[DFT (r2SCAN)] BPtRh2Y (space group P4/mmm): mean imaginary dielectric constant ε₂ due to interband transitions at wavelengths of 800 to 2500 nm = 21
[DFT (r2SCAN)] Ni4Pt5Zn (space group P4/mmm): mean imaginary dielectric constant ε₂ due to interband transitions at wavelengths of 800 to 2500 nm = 42
[DFT (r2SCAN)] Sc5Sb4Se (space group Immm): mean imaginary dielectric constant ε₂ due to interband transitions at wavelengths of 800 to 2500 nm = 9.9
[DFT (r2SCAN)] In2NiZr (space group Cmcm): mean imaginary dielectric constant ε₂ due to interband transitions at wavelengths of 800 to 2500 nm = 37
[DFT (r2SCAN)] TiPdB (space group Cmcm): mean imaginary dielectric constant ε₂ due to interband transitions at wavelengths of 800 to 2500 nm = 23
[DFT (r2SCAN)] FeNiRh2 (space group I-4m2): mean imaginary dielectric constant ε₂ due to interband transitions at wavelengths of 800 to 2500 nm = 59
[DFT (r2SCAN)] MgY6Zn5 (space group Immm): mean imaginary dielectric constant ε₂ due to interband transitions at wavelengths of 800 to 2500 nm = 17
[DFT (r2SCAN)] GaNiPdZn (space group P4mm): mean imaginary dielectric constant ε₂ due to interband transitions at wavelengths of 800 to 2500 nm = 16
[DFT (r2SCAN)] CZr2 (space group Pnma): mean imaginary dielectric constant ε₂ due to interband transitions at wavelengths of 800 to 2500 nm = 30
[DFT (r2SCAN)] YScZn2 (space group Fm-3m): mean imaginary dielectric constant ε₂ due to interband transitions at wavelengths of 800 to 2500 nm = 12
[DFT (r2SCAN)] T1-Mo5Si3: mean imaginary dielectric constant ε₂ due to interband transitions at wavelengths of 800 to 2500 nm = 61
[DFT (r2SCAN)] CaGe2Pd5Sr (space group P4/mmm): mean imaginary dielectric constant ε₂ due to interband transitions at wavelengths of 800 to 2500 nm = 31